{"compound": "WNb3", "space_group": "P4/mmm, no. 123", "method": "GGA-PBEsol", "Debye temperature (elastic) [K]": 260.5}